Calculated properties

According to anisotropic Eliashberg theory in r²SCAN, SrCo2In9 in P6/mmm has a superconducting temperature by anisotropic Eliashberg theory in r2SCAN, with any correction for spin-orbit coupling of 0.0 K. At the anisotropic Eliashberg theory in r²SCAN level, NaZr3N4 in Pm-3m (spin-orbit: if heavy) shows a superconducting temperature by anisotropic Eliashberg theory in r2SCAN, with any correction for spin-orbit coupling of 2.5 K. At the anisotropic Eliashberg theory in r²SCAN level, LiSc₃S₄ in C2/m, no. 12 (spin-orbit: if heavy) shows a superconducting temperature by anisotropic Eliashberg theory in r2SCAN, with any correction for spin-orbit coupling of 0.2 K. At the anisotropic Eliashberg theory in r²SCAN level, Nb₃BeC in Cmcm, no. 63 shows a superconducting temperature by anisotropic Eliashberg theory in r2SCAN, with any correction for spin-orbit coupling of 0.2 K. According to anisotropic Eliashberg theory in r²SCAN, ScTi₂N₂ in C2/m, no. 12 (spin-orbit: if heavy) has a superconducting temperature by anisotropic Eliashberg theory in r2SCAN, with any correction for spin-orbit coupling of 0.9 K. At the anisotropic Eliashberg theory in r²SCAN level, LaAgIn₅ in P4/mmm, no. 123 shows a superconducting temperature by anisotropic Eliashberg theory in r2SCAN, with any correction for spin-orbit coupling of 1.2 K. At the anisotropic Eliashberg theory in r²SCAN level, Ag₅Al₆ in C2/m, no. 12 shows a superconducting temperature by anisotropic Eliashberg theory in r2SCAN, with any correction for spin-orbit coupling of 0.2 K. According to anisotropic Eliashberg theory in r²SCAN, Sc₅Se₆ in C2/m, no. 12 has a superconducting temperature by anisotropic Eliashberg theory in r2SCAN, with any correction for spin-orbit coupling of 0.3 K. At the anisotropic Eliashberg theory in r²SCAN level, Zr₄BN₂ in Cmcm, no. 63 shows a superconducting temperature by anisotropic Eliashberg theory in r2SCAN, with any correction for spin-orbit coupling of 0.2 K. At the anisotropic Eliashberg theory in r²SCAN level, titanium silicocarbide MAX phase shows a superconducting temperature by anisotropic Eliashberg theory in r2SCAN, with any correction for spin-orbit coupling of 0.5 K. At the anisotropic Eliashberg theory in r²SCAN level, NiZnAl4 in I4/mcm (spin-orbit: if heavy) shows a superconducting temperature by anisotropic Eliashberg theory in r2SCAN, with any correction for spin-orbit coupling of 0.3 K. According to anisotropic Eliashberg theory in r²SCAN, LaPdZnSi₂ in I4̄m2, no. 119 has a superconducting temperature by anisotropic Eliashberg theory in r2SCAN, with any correction for spin-orbit coupling of 0.0 K. According to anisotropic Eliashberg theory in r²SCAN, Sc₅Ru₃ in P6₃/mcm, no. 193 has a superconducting temperature by anisotropic Eliashberg theory in r2SCAN, with any correction for spin-orbit coupling of 2.2 K. At the anisotropic Eliashberg theory in r²SCAN level, Sc₄P₃S in Cmmm, no. 65 shows a superconducting temperature by anisotropic Eliashberg theory in r2SCAN, with any correction for spin-orbit coupling of 0.0 K. According to anisotropic Eliashberg theory in r²SCAN, Ni3As2 in Ibam has a superconducting temperature by anisotropic Eliashberg theory in r2SCAN, with any correction for spin-orbit coupling of 0.2 K. According to anisotropic Eliashberg theory in r²SCAN, Nb₄CoSi in P4/mcc, no. 124 has a superconducting temperature by anisotropic Eliashberg theory in r2SCAN, with any correction for spin-orbit coupling of 6.7 K.